Simulation summary

| Compound | Space group | Case | Method | Remark | Result |
|---|---|---|---|---|---|
| Ge3 Ni4 Si1 Ti4 | Pm | - | DFT-PBE | - | DOS near EF (about ±0.4 eV) 0.579 states/eV per atom; mixing enthalpy with respect to Pnma TiNiGe and Pnma TiNiSi -0.272 meV per atom |
| N4 Nb1 Ti3 | P4/mmm | - | DFT-r2SCAN | - | DOS near EF (about ±0.4 eV) 0.438 states/eV per atom |
| Ni1 Zr2 | I4/mcm | neutral vacancy on the Ni sublattice, 24-atom cell | DFT (LDA) | - | DOS near EF (about ±0.4 eV) 1.070 states/eV per atom |
| Ge8 Ni1 Ti1 W2 | Pm | - | DFT-PBEsol | - | DOS near EF (about ±0.4 eV) 0.336 states/eV per atom |
| Se4 Sn1 Zr1 | C2/m | - | PBE+D3(BJ) | - | DOS near EF (about ±0.4 eV) 0.265 states/eV per atom |
| Al1 C3 N3 Ti8 V1 | P3m1 | - | DFT-PBEsol | - | DOS near EF (about ±0.4 eV) 0.528 states/eV per atom |
| Co1 Ga5 Y1 | P4/mmm | neutral vacancy on the Ga sublattice (12-fold site), 28-atom cell | DFT (LDA) | - | DOS near EF (about ±0.4 eV) 0.397 states/eV per atom |
| Cs1 O6 Os2 | Fd-3m | neutral vacancy on the Os sublattice, 36-atom cell | DFT-r2SCAN | doubtful: the average over energy may be far from the value at the Fermi level itself, and can even change the other way | DOS near EF (about ±0.4 eV) 0.460 states/eV per atom |